A Ga atom (bonded to 4 O; 3.86 Å from the defect) at interstitial H (charge +1; as a hydroxyl; nearest metals Zn at 2.3 Å, Zn at 2.4 Å, Ga at 2.5 Å, Ga at 2.8 Å and In at 3.2 Å) in InGaZnO4 quenched into the amorphous state at 270 K ps⁻¹ was studied in DFT (r2SCAN) (remark: such values missed their lab check; a learned potential made the glass), where its ⁷¹Ga NMR quadrupolar coupling parameter C_Q equals 11.4 MHz and its electric-field-gradient (EFG) asymmetry η equals 0.89.

A surface O atom (bonded to H and 2 Al; donating an H bond to O; 2.5 Å below the adsorbate-free surface's top heavy atom) beside intact adsorbed GaCl3 on amorphous Al2O3 with 7.2 OH per nm² (coverage 0.90 per nm²) was studied in PBEsol ΔSCF on r2SCAN+rVV10 geometries (remark: its lab check passed, but had no case like this; one small patch, and a learned potential made the glass; the surface is metastable, as it has a lower form; a bond of the surface opens), where its oxygen 1s ionisation energy referred to the adsorbate-free surface's vacuum level after calibration against a single measured line equals 537.88 eV and its O 1s chemical shift referenced to the substrate's own O 1s line equals 1.84 eV.

Within transition-state theory on RPBE with r2SCAN+rVV10's prefactor, a lone Au ad-atom on Ir(111) (remark: the same calculation in r2SCAN+rVV10 missed its lab check on barriers; only a scale, as the barrier is under 3 kT) is found to have a single-path hopping rate in the most favourable direction at 400 °C of 1.2e+11 s⁻¹.

Within r2SCAN+rVV10, a single Ni adatom on a pseudomorphic Ni monolayer on Ru(0001) (remark: this method missed its lab check on metal adatoms; it's partly embedded in the top layer; the program warned about an electronic state; the added element's arrangement is assumed) is found to have an E_ads (vs. isolated atom, negative = bound) of -3.821 eV.